Computed values

compound; symmetry; case; theory; remark; result
MgB2O4; P21/c; temperature: 300, mass of: Mg, mass: 6.0; Boltzmann equation in r2SCAN, with Mg's mass set to 6; -; "share of the lattice thermal conductivity that is tunnelling between modes at 300 K by the Boltzmann equation in r2SCAN, with one element's mass changed 28.66 %; share of the heat-carrying phonons' scattering that is by four-phonon collisions at 300 K by the Boltzmann equation in r2SCAN, with one element's mass changed 15.6 %; free path beyond which half of the heat is carried at 300 K by the Boltzmann equation in r2SCAN, with one element's mass changed 8.2 nm; lattice thermal conductivity along a at 300 K by the Boltzmann equation in r2SCAN, with one element's mass changed 3.81 W/(m K); lattice thermal conductivity along b at 300 K by the Boltzmann equation in r2SCAN, with one element's mass changed 4.20 W/(m K); lattice thermal conductivity along c at 300 K by the Boltzmann equation in r2SCAN, with one element's mass changed 4.58 W/(m K)"
chalcopyrite BeSnAs2; I-42d; -; r2SCAN+rVV10; -; "shear modulus 47 GPa; Young's modulus 115 GPa"
Ca3PbS4; Pmmm, No. 47; -; HSE06; -; calculated least direct gap 2.82 eV
SrZnPF; P4/nmm, No. 129; -; derived from AMSET without the carriers' screening of phonons (r2SCAN's bands fitted to HSE06's, with spin-orbit coupling), and from the phonons' Boltzmann equation (r2SCAN); -; peak figure of merit with holes at 600 K for the lattice scaled from 300 K 0.283
Sc2GeO5; C2/c; gap: G0W0; G₀W₀@r2SCAN; -; calculated least direct gap by G0W0, before the exciton 6.94 eV
Zn4Ga2O7; P6_3/mmc, No. 194; -; r2SCAN; -; formation energy -1.78 eV per atom
Al5Sb3Te3; Cm, No. 8; -; HSE06; -; formation energy -0.40 eV per atom
Ba3Sc2O6; I4/mmm, No. 139; -; HSE06; -; "electronic permittivity 3.75; lowest optical vibration at Γ 68 cm⁻¹; highest vibration at Γ, with the longitudinal shift 690 cm⁻¹; mean frequency of the polar vibrations 149 cm⁻¹"
ScGa3N4; Cm, No. 8; -; r2SCAN; -; "largest coupling of a longitudinal thickness vibration 3.4 %; largest longitudinal piezoelectric strain coefficient 5.7 pC/N; largest longitudinal piezoelectric stress coefficient 1.02 C/m²; largest transverse coefficient e31,f of a clamped film 0.92 C/m²; largest longitudinal piezoelectric voltage coefficient 50.4 mV m/N; largest harvesting figure e31,f²/ε 7.8 GPa"
Pd4Cu5Sb; P-1, No. 2; -; r2SCAN; -; volume 13.9 Å³ per atom
AcAsO; P2221; -; r2SCAN; -; bulk modulus 60 GPa
SrNi5P2; C2/m, No. 12; -; r2SCAN; -; "shear modulus 56 GPa; Young's modulus 146 GPa"
Ba2ZrS4; P4_2/ncm, No. 138; -; r2SCAN+rVV10; -; "density 4.23 g/cm³; energy above competing phases -2 meV/atom; cohesive energy 5.50 eV/atom"
SrScPt; P4/nmm, No. 129; -; r2SCAN; -; formation energy -0.90 eV per atom
Sr2CuGeSi2; Fmmm, No. 69; -; phonons alone in r2SCAN, at 300 K; -; mean free path of electrons at 300 K in r2SCAN 17.2 nm
CaGa2; P6_3/mmc, No. 194; -; optB86b-vdW; -; volume 20.9 Å³ per atom
Heusler ScNi2Sn; Fm-3m; -; r2SCAN+rVV10; -; "ratio of the second-greatest to the greatest of the three principal plasma energies 1; share of sunlight that a flat surface absorbs 49 %; transmittance of daylight through a film 200 nm thick 0.00 %; plasmonic quality −ε1/ε2 at 555 nm 0.04; reflectance at 555 nm 43 %; contrast of the reflectance between polarisations at 555 nm 0 points"
Ba2YBiO6; Fm-3m, No. 225; (100) face; r2SCAN+rVV10; -; surface energy 1.23 J/m²
TiMo5; C2/m, No. 12; -; r2SCAN+D4; -; bulk modulus 248 GPa
AgGaSeS; I2_12_12_1, No. 24; (110) face; r2SCAN; -; surface energy 0.40 J/m²
Tm3B5O12; Pmna, No. 53; -; HSE06; 4f levels left out; calculated band gap 7.16 eV
CdZn3O4; P3m1; -; HSE06; -; volume 12.9 Å³ per atom
scheelite-type ScVO4; -; -; r2SCAN; -; "electronic permittivity 5.53; lowest optical vibration at Γ 185 cm⁻¹; highest vibration at Γ, with the longitudinal shift 914 cm⁻¹; mean frequency of the polar vibrations 262 cm⁻¹"
LaNb7O12; P2_1/c, No. 14; -; r2SCAN; -; bulk modulus 181 GPa